Simulation summary

Within PBE+D3(BJ), a two-dimensional (2D) nanosheet of Mo3S5Se (Cm, monoclinic) (1 layer) (remark: doubtful) is found to have an ionization potential of 5.91 eV.

Within PBE+D3(BJ), a neutral In interstitial in In2SeS (P-3m1) (32-atom cell, from the pure elements) (remark: doubtful) is found to have an E_f of 1.22 eV.

The neutral Te_Sb defect (site 2 of 3) in BiSb3SeTe5 (Cm, monoclinic) (30-atom cell) was studied in WC, where its computed HOMO-LUMO energy gap ΔE_HL equals 0.000 eV.

A two-dimensional (2D) nanosheet of GeTiO3 was studied in GGA-PBEsol, where its computed widest DOS gap near the Fermi level E_F equals 1.710 eV and its computed HOMO-LUMO energy gap ΔE_HL equals 1.710 eV.

Within r2SCAN meta-GGA, a neutral Cd vacancy in BaCd2P2 (P-3m1) (30-atom cell) is found to have an average outward movement of the atoms coordinating the defect site of 0.075 angstrom and a maximum host-atom displacement of 0.196 angstrom.

ordered Mg0.25Zn0.5Cd0.25O (Pm, monoclinic) was studied in MACE-MPA-0 (machine-learned potential), where its isotropic shear modulus μ (Hill approximation) equals 27.21 GPa, its VRH-averaged elastic modulus E equals 74.74 GPa, its highest Gamma-point phonon wavenumber of the calculated cell equals 559.4 cm-1, its E_mix (ref. MgZn3O4 and MgCd3O4, both Amm2) equals 16.09 meV per atom, its Poisson's ratio from the Hill-averaged bulk and shear moduli equals 0.373 and its polycrystalline longitudinal sound velocity equals 5.249 km s⁻¹.

YFe2Si2(100) (I4/mmm, tetragonal) (5.9 Å film) was studied in GGA-PBEsol (remark: doubtful), where its mean NN distance equals 2.391 angstrom, its distance between the top and bottom atomic planes of the slab equals 3.987 angstrom and its minimum nearest-neighbour distance equals 2.200 angstrom.

CsW2O6 (Fd-3m, cubic) was studied in DFT-LDA, where its average DOS within approximately ±0.4 eV of the Fermi level equals 0.503 states/eV per atom.

HfSnO4(100) (C2/m, monoclinic) (10.5 Å film) was studied in GGA-PBE, where its mean NN distance equals 2.062 angstrom, its distance between the top and bottom atomic planes of the slab equals 8.873 angstrom and its minimum nearest-neighbour distance equals 2.042 angstrom.

Within GGA-PBEsol, rutile-type WO2(110) (10.5 Å film) is found to have a work function of 4.89 eV. In experiments on WO2 (P21/c), the work function is 4.95 eV.

GaP(0001) (R-3m, rhombohedral) (6.3 Å film) was studied in GGA-PBE (remark: doubtful: it includes the strain energy of another functional's geometry), where its surface energy equals 1.02 J/m2. Experimentally, GaP (F-43m) has a surface energy of 1.5 J/m² (single crystal, (110) face, indentation bend fracture).

Within DFT-LDA, the neutral V_As defect (site 3 of 3) in ordered AlP0.5As0.5 (P3m1, trigonal) (48-atom cell, from the pure elements) (remark: doubtful: it includes the strain energy of another functional's geometry) is found to have an E_f of 4.09 eV.

Within PBE+D4, InGa2Al3As6 (Cm, monoclinic) is found to have a computed electronic band gap of 0.76 eV.

Within GGA-PBEsol, Y3LuO6 (R3, rhombohedral) (remark: doubtful) is found to have a directional harmonic mean hole mass ⟨1/m_h*⟩⁻¹ of 2.585 m_0.

The neutral Lu_i defect in LuScSi2O7 (C2, monoclinic) (33-atom cell) was studied in rev-vdW-DF2, where its cell spin magnetic moment equals 1 Bohr magnetons and its maximum atom-resolved spin moment equals 0.209 Bohr magnetons.

Within r2SCAN meta-GGA, the B_N defect (next to 2 Ti and 4 Zr) in Ti2ZrCN2 (I4mm, tetragonal) (1 in 10) is found to have a substitution energy of 3.51 eV.

Within GGA-PBEsol, Mg3Zn3Te5Se (P31m) is found to have a ΔE_f of -0.62 eV atom⁻¹.

Within GGA-PBE, Be3ZnO4 (Amm2) is found to have a low-frequency dielectric constant of 8.7.

Within GGA-PBEsol, VCoSi(100) (Pnma, orthorhombic) (11.8 Å film) is found to have an average DOS within approximately ±0.2 eV of the Fermi level of 0.742 states/eV per atom.

The O_N defect (site 3 of 8) in ZrSi2N4 (Pm, monoclinic) (12.5% O) was studied in GGA-PBE (remark: doubtful), where its cell spin magnetic moment equals 0.250 Bohr magnetons and its maximum atom-resolved spin moment equals 0.044 Bohr magnetons.

Within HSEsol, a two-dimensional (2D) nanosheet of ordered MoSe1.25S0.75 (remark: doubtful) is found to have a CBM depth below vacuum of 3.72 eV.

Within revPBE+D3(BJ), the neutral Bi_Te defect (site 4 of 4) in a sheet of Bi2InSbS2Te4 (20-atom cell) (remark: doubtful) is found to have a cell spin magnetic moment of 0.362 Bohr magnetons and a maximum atom-resolved spin moment of 0.072 Bohr magnetons.

Within vdW-DF-C09, the Br_S defect (next to 1 Mo and 2 Nb) in NbWMo2S8 (Pmm2, orthorhombic) (1 in 16) (remark: doubtful: it includes the strain energy of another functional's geometry) is found to have a substitution energy of -0.17 eV.

ordered LiAl0.75Ga0.25C (P-43m, cubic) was studied in PET-OMAD-S (machine-learned potential), where its B_0 equals 132 GPa.

cubic BaCl2(111) (16.7 Å film) was studied in GGA-PBEsol, where its computed lowest direct band-gap energy E_dir equals 5.549 eV.

Within SevenNet-l3i5 (machine-learned potential), Ge substituting for B in In2BPAs2 (I-4m2) (1 in 5) is found to have a substitution energy of -1.52 eV.

Within GGA-PBEsol, the (010) surface of alpha-V2O5 (Pmmn) (11.5 Å film) is found to have a CBM depth below vacuum of 5.42 eV. When V2O5 (Pmmn) is measured, the electron affinity is 6.46 eV.

The Cd_In defect in Cu2InScO4 (P2/m, monoclinic) (1 in 4) was studied in MACE-MPA-0 (machine-learned potential), where its substitution energy equals 1.20 eV.

Within PET-OMat-S (machine-learned potential), Nb3Al8 (C2/m, monoclinic) is found to have a lowest zone-center optical phonon frequency (negative if imaginary) of 124.9 cm-1.

NiCuAl(010) (Imm2, orthorhombic) (9.8 Å film) was studied in GGA-PBE, where its mean NN distance equals 2.478 angstrom, its distance between the top and bottom atomic planes of the slab equals 8.269 angstrom and its minimum nearest-neighbour distance equals 2.439 angstrom.

Cu3Au-type TiZn3(111) (11.1 Å film) was studied in WC (remark: doubtful: it includes the strain energy of another functional's geometry), where its surface energy equals 1.62 J/m2.

Within GGA-PBE, the (11-20) surface of Nb2C (P-3m1) (4.7 Å film) is found to have a surface energy of 2.93 J/m2.